GGA-PBEsol gives a neutral potassium vacancy (V_K) (site 1 of 2) in trigonal K3TiNb2O9 (space group P-3m1) (30-atom simulation cell, with respect to the elemental phases) an energy of formation of 4.66 eV. r²SCAN gives RuCs$_4$O$_4$ (space group C2/m, No. 12) (remark: doubtful) a hole effective mass (harmonic mean over directions) of 3.962 m_0. r2SCAN+SOC gives Nb$_{\mathrm{Al}}$ in L12 Al$_3$Ti (1/24 substitution) a substitutional energy of -0.05 eV. GGA-PBEsol predicts that Sn$_3$Ni$_2$(10-11) surface (space group R-3c, No. 167) (10.5 Å thick) has a theoretical electronic band gap of 0.00 eV.